r²SCAN gives InGaAsSb in P4mm (+1.5% biaxial strain in the (001) plane, other dimensions held) a bulk resistivity × MFP, basal plane of 12.40 10⁻¹⁶ Ω m², a ρλ along the c-axis of 67.83 10⁻¹⁶ Ω m², a total energy per atom referenced to zero strain of 4.060 meV/atom and an average in-plane stress (σ_xx + σ_yy)/2 (tensile > 0) of 1.654 GPa.

PET-OMat-S (machine-learned potential) predicts that Mn₃CrAl₂B₄ in Cm has a polycrystalline shear wave velocity of 4.991 km s⁻¹ and a Debye temperature from elastic constants of 786.9 K.